1. rhombohedral Ga3InO6 (R3): PBEsol (remark: doubtful) hole mass (harmonic mean over directions) 1.520 m_e
2. HfZrO4 (R-3m): r2SCAN calculated smallest direct gap 4.197 eV